Simulation summary

r²SCAN run on zinc-blende ZnS (F-43m, No. 216), S monovacancy adjacent to a H interstitial defect, charge state -1, C_2v symmetry (remark: the cell may be too small) finished: H–Zn separation averaged over 2 neighbours of the defect's hydrogen atom (64-site supercell, single-k-point sampling) = 1.698 Å, total magnetic moment (spin contribution) = 0 Bohr magnetons